First-principles data

Si, substitutional B dopant neighboring a substitutional Se dopant (B_Si–Se_Si), charge 0, spin 1/2, about Cs symmetry, nucleus: Se with 1 B at 2.38 Å and 3 Si at 2.51 to 2.54 Å, part of the defect, 2.53 Å from the atom with the most spin / HSE06 (remark: probably depends on the cell's size; the isotropic part lacks core polarization; in a test radical the isotropic part was over 25% off the all-electron value) / smallest-magnitude principal value of the ⁷⁷Se hyperfine tensor: 1582 MHz / principal Se-77 HFCC of intermediate magnitude: 1587 MHz / largest-magnitude principal Se-77 HFCC: 1592 MHz
C in Fd-3m, B on C's site next to Sn on C's site, charge 0, C3v symmetry / RPBE at r²SCAN's lattice / mean separation of the defect's boron atom from 3 neighbouring carbon atoms: 1.532 Å
the reaction SiN(CH3)2* + H* → HN(CH3)2* + Si* on Si/Ti-terminated Ti5Si3(0001) / optB88-vdW//rev-vdW-DF2 (remark: the same calculation in rev-vdW-DF2 missed its lab check; the program warned about an electronic state; the saddle is only one stage's, and another may be higher; a much lower path may exist; DFT didn't follow the whole path) / activation energy Ea (reference: reactants adsorbed separately): 2.41 eV
AlN, Ag replacing Al (Ag_Al), charge +1, spin 3/2, about C3v symmetry, nucleus: Al with 4 N at 1.87 to 1.89 Å, 3.17 Å from the atom with the most spin, mean of 6 alike / DD-PBE0 on HSE06 geometries (remark: the isotropic part lacks core polarization) / isotropic hyperfine parameter a for ²⁷Al: -5.50 MHz / axial part b of the aluminum-27 hyperfine interaction (A∥ = A_iso + 2b): 0.43 MHz
α-cristobalite SiO2(101) with 4.9 single silanols per nm², reaction O-Co(iPr-amd)* + H2S → O-Co(SH)* + HiPr-amd (co-reactant's ligand exchange; following O-H* + Co(iPr-amd)2 → O-Co(iPr-amd)* + HiPr-amd; the grafted Co is bonded to one O and one OH of the surface; iPr-amd = N,N'-diisopropylacetamidinato), 1.63 nm² cell / r²SCAN+rVV10 (remark: the reference surface isn't in its lowest form; the reference surface relaxed to a lower form) / bond distance of the new Co-S bond in the product state: 2.18 Å / bond distance of the new H-O bond in the product state: 0.96 Å
the reaction HCOOH* → HCOO* + H* on Ir(111) precovered with 2.9 PF3 per nm², 1.03 nm² cell / r²SCAN+rVV10//rev-vdW-DF2 (remark: the same calculation in rev-vdW-DF2 missed its lab check on clean surfaces' barriers; any barrier to entering the layer is left out) / energy of the activated complex relative to the reactant in the gas phase: -0.56 eV
ZrC in Fm-3m, cubic, Rh_i migration / optB86b-vdW on r²SCAN geometries (remark: not checked against measurements) / barrier to long-range 3D migration: 1.45 eV / formation energy of the highest transition state for Rh migration, referenced to bulk Rh: 7.82 eV / ΔE (true interstitial − most stable form, on a host atom's site): 0.95 eV / interstitial migration energy Em along a path that never takes a substitutional site: 0.50 eV
amorphous In-Ga-Zn-O (In:Ga:Zn = 5:1:3), O atom (bonded to 1 In and 3 Zn at 1.90 to 2.19 Å), undefected host, quenched structure no. 6 / r²SCAN with semicore states (remark: such values missed their lab check; a learned potential made the glass) / nuclear quadrupole coupling constant C_Q of ¹⁷O: 0.78 MHz
hydroxylated m-HfO2(-111) surface with terminal OH, bridging OH and H2O coverages of 2.3, 2.3 and 2.3 nm⁻², C atom (bonded to H and 2 C, and to Hf of the surface) of intact adsorbed hexafluoroacetylacetone (enol), surface coverage 0.76 nm⁻² / PBEsol ΔSCF on r²SCAN+rVV10 geometries (remark: not checked against measurements; at best metastable, as a reacted form is lower; a bond of the surface opens) / shift in carbon 1s binding energy from that of carbon bonded to hydrogen and 2 carbon atoms in hexafluoroacetylacetone vapour: -2.68 eV
Br at the Σ3 (111)[1-10] symmetric tilt grain boundary in fcc Cu, substituting for Cu 2.1 Å from the boundary plane, one solute atom per 0.66 nm² / r2SCAN (remark: this method missed its lab check) / energy change on moving the solute from a substitutional site in bulk Cu to the segregation site: 0.01 eV
Pca2_1 ZrO2 (010) slab in vacuum (6 cation layers), P along c, 2×1 supercell, clean faces, 1 Si_Zr per 54 Å² cell, dopants in the subsurface cation layer / r²SCAN+rVV10 (remark: not checked against measurements) / solution energy with α-cristobalite consumed and monoclinic ZrO2 released: 0.623 eV per Si / vacuum-level step change ΔΔE_vac (doped minus undoped, dopant side minus opposite side): -0.31 eV
non-crystalline Si3N4 with 4.3 F and 4.3 NH terminations per nm², N atom (bonded to H and 2 C, and to Si of the surface; donating an H bond to N) of intact adsorbed HNMe2, surface coverage 0.86 nm⁻² / PBEsol ΔSCF on r²SCAN+rVV10 geometries (remark: its lab check passed, but had no case like this; one small patch, and a learned potential made the glass; the surface is metastable, as it has a lower form) / binding energy Eb of the nitrogen 1s level with respect to the vacuum level of the surface without adsorbates (calibrated to one measured line): 405.70 eV / N 1s binding energy shift relative to the substrate peak: 2.76 eV
hexagonal La2O3, S at an interstitial site (S_i), lowest-energy structure on the migration pathway / r2SCAN (remark: a rival form or path lies close; not checked against measurements) / lowest principal elastic dipole moment at charge +2 and EF = Ev (positive sign: defect expands the lattice): 8.0 eV / elastic dipole tensor, middle principal component, q = +2, EF at VBM, positive if the defect expands the lattice: 12.1 eV / P_max(q = +2, EF = E_VBM), largest eigenvalue of the elastic dipole tensor (positive = expansion): 21.0 eV
interstitial O near the interface of Si4O5N2 on Si(001), 0.6 Å into the Si from interface 1, bonded to 2 Si at charge 0 / r2SCAN (remark: one site in one model; shallow levels aren't counted) / equilibrium charge state for any Fermi level position in the Si gap: 0.00 e
Mo(110) covered by half a monolayer of O in 3-fold hollow sites with (2×1) periodicity, band of the N-N stretch of NH2 bonded to Mo and N (mixed with the wag of NH2 bonded to Mo and N; one mode per cell) at the reacting site after the step N2H4 → NHNH2* + H* (N2H4 dissociates at a bond to H), cell area 1.1 nm² / rev-vdW-DF2 (remark: not checked against measurements; the product may have lower forms) / absolute IR intensity A per cell (E-field perpendicular to the surface): 9.1 km/mol
TaC in Fm-3m, cubic, vacancy-mediated Sn diffusion, occupying the Ta lattice site, associated with a missing Ta atom / optB86b-vdW on r²SCAN geometries (remark: the same calculation in r2SCAN missed its lab check) / activation energy for diffusion with a frozen-in vacancy concentration: 5.13 eV
nitrogen vacancy near the Si2N2O/Si(001) interface, z = 2.4 Å into a-Si2N2O (z = 0 at interface 1), bonding neighbors: 3 Si / HSE06 (remark: one site in one model; one charge is only metastable; the defect moves or rebonds away from this site; this method missed its lab check; includes rebonding) / mass-weighted atomic displacement on charge capture or emission, ΔQ (+1/0): 13.2 amu^½ Å
La-doped HfO2/SiO2 on Si(001), added F atom (bonded to 1 Si at 1.60 Å; 0.7 Å into the amorphous SiO2 from the Si/SiO2 interface at the channel's upper face) at a Si dangling bond (backed by two Si and one O) with added F (charge 0; 0.1 Å into the amorphous SiO2 from the Si/SiO2 interface at the channel's upper face) in a stack / r²SCAN ΔSCF on HSE06 geometries (remark: atoms' shifts narrowly missed their lab check; one small model of the interface) / F 1s peak position in binding energy (zero at the Si VBM, one-point experimental calibration): 685.65 eV
HO2⁻ attack on the Ta-N bond of TaO(OH)2-NHTaO(OH)2 in water, with the O-O bond of HO2⁻ kept intact (cluster model of an oxidised Ta nitride surface), 3 extra explicit H2O, [etchant] = 1 M, incoming ligand coordinates to the metal first / LC-ωPBE-D3(BJ)/SMD//B3LYP-D4 (remark: this method missed its lab check; the change with temperature is unreliable; the metal has fewer neighbors than in many solids, so may react far more easily than its film; the metal may hold too few waters; ωB97M-V's barriers on metals are below measured ones; forms with a further bridge, which can be much lower, were left out) / log10 of the Eyring rate constant per bond (s⁻¹) at 80 °C and 1 M etchant: 2.6
RhAl (CsCl prototype), Σ3 (111)[1-10] symmetric tilt grain boundary, S on Rh site, replacing the least crowded rhodium atom, one solute atom for every 0.61 nm² / r2SCAN (remark: not checked against measurements; the solute relaxes over 1 Å off that site) / bulk-to-segregation-site energy difference for the solute, substitutional in bulk RhAl as reference (negative = exothermic segregation): -1.51 eV
the aqueous cleavage of the Ge-Si bond of GeH2(SiH3)-SiH3 (a cluster model of SiGe) by HF2⁻, no further explicit waters, etchant at 1 mol/L, direct path with no adduct / B3LYP-D4/C-PCM (remark: this method missed its lab check; with so few waters the barrier may be far off; ωB97M-V's barriers for Ge and SiGe are far above those from measured etch rates) / ΔG at 25 °C from the lower to the upper of the two points defining the ωB97M-V barrier: 151.9 kJ/mol
4H-SiC in P6_3mc, hexagonal, C antisite on the Si site neighboring P replacing Si (C_Si–P_Si), polytype 4H, defect charge -1, local symmetry C1 / PBEsol at r²SCAN's lattice (remark: further local modes may be missing) / minimum P-C bond distance at the defect site: 1.713 Å / mean C–C distance (defect C to 3 neighbours): 1.577 Å
amorphous Al2O3 between TaN(001) electrodes with 4.8 more O per nm², N atom (bonded to 5 Ta at 2.07 to 2.34 Å; 2.3 Å from the defect's centre; 4.0 Å into the electrode from the electrode's other outer plane) at interstitial O (3.3 Å into the electrode from the electrode's outer plane) in a stack / LAK ΔSCF on r²SCAN geometries (remark: atoms' shifts narrowly missed their lab check; one small model of the interface; the stack has a lower, rebuilt form; includes a wider rearrangement of the stack) / Fermi-level-referenced N 1s binding energy (calibrated with one measured line): 397.00 eV / N 1s BE shift vs. the mean BE inside the defect-free electrode: -1.11 eV
Pca2_1 Hf0.5Zr0.5O2:(La,Gd) with 3.12% La and 3.12% Gd on the cation sublattice and 1.56% charge-compensating V_O on the O sublattice, stress-free, one SQS (Hf15Zr15LaGdO63), homogeneous switching, polar layers become spacers and spacers become polar / HSE06 on r²SCAN+rVV10 geometries (remark: not checked against measurements) / switching barrier Eb: 48.2 meV per formula unit